First-principles data

* tetragonal silver mercury aluminum telluride AgHg₆AlTe₈ (space group P4̄2m, #111): r2SCAN+rVV10 shear modulus of elasticity 14 GPa, Young's modulus E 38 GPa
* RuIr2O7 (space group P21212): r2SCAN+rVV10 formation energy from the elements -0.96 eV/atom
* orthorhombic BaHf₅Sn₃ intermetallic (space group Pbcm, #57): DFT-r2SCAN computed band gap 0.00 eV
* Na2TeI6 (space group P21/c): r2SCAN+rVV10 shear modulus of elasticity 8 GPa, Young's modulus E 20 GPa
* NdFeO3 (space group Pnma): DFT-HSE06 HSE06 mean altermagnetic band splitting 0.013 eV
* hexagonal PtHg intermetallic (space group P6/mmm, #191), (0001) facet: DFT-r2SCAN E_vac − E_F 4.68 eV
* monoclinic vanadium beryllium phosphide V₂BeP (space group P2₁/m, #11), (012) facet: DFT-r2SCAN E_vac − E_F 4.59 eV
* monoclinic ruthenium oxide Ru₃O₄ (space group P2₁/c, #14): DFT-r2SCAN maximum magnetic moment on an individual atom 0.74 μ_B, magnetic polarization J 0.00 T, magnitude of the spin polarisation P at the Fermi energy 0.00 %, E(lowest non-FM order) − E(FM) -24 meV per magnetic atom
* triclinic gallium tantalum selenide Ga₂TaSe₅ (space group P1, #1): r2SCAN+rVV10 mean atomic volume 24.1 Å³/atom
* monoclinic zirconium tungsten oxide ZrWO₅ (space group P2₁/c, #14): r2SCAN+rVV10 density ρ 6.95 g/cc, atomization energy per atom 7.01 eV/atom
* cubic Ti₃Pt intermetallic (space group Pm3̄n, #223): DFT-r2SCAN (remark: the magnetic order is undecided) total magnetic moment per atom 0.12 μB/atom
* trigonal lutetium yttrium copper germanide LuY₇Cu₈Ge₈ (space group P3m1, #156), ISPIN = 1: r2SCAN+rVV10 density ρ 7.00 g/cc, atomization energy per atom 4.96 eV/atom, DOS at E_F 0.20 per eV per atom
* ZrFe4Al8 (space group I4/mmm): DFT-r2SCAN maximum magnetic moment on an individual atom 1.90 μ_B, magnetic polarization J 0.41 T, magnitude of the spin polarisation P at the Fermi energy 9 %, E(lowest non-FM order) − E(FM) 14 meV per magnetic atom
* monoclinic chromium tin fluoride CrSnF₇ (space group P2₁/c, #14): r2SCAN+U+rVV10 total magnetic moment per atom 0.00 μB/atom
* tetragonal zirconium manganese silicide ZrMn₄Si₂ (space group P4₂/mnm, #136), (310) facet: DFT-r2SCAN surface energy 1.94 J/m2
* triclinic NbBiSb₂Te₆ (space group P1, #1), ISPIN = 1: r2SCAN+rVV10 density ρ 6.87 g/cc, atomization energy per atom 3.24 eV/atom, DOS at E_F 0.258 per eV per atom